Simulation summary

W(CH₃)₆ (g) + 6 H₂O (g) = W (s) + 6 CO (g) + 15 H₂ (g) | ωB97M-V with measured sublimation enthalpies (remark: this method missed its lab check) | ΔH_r at 298 K 5.73 eV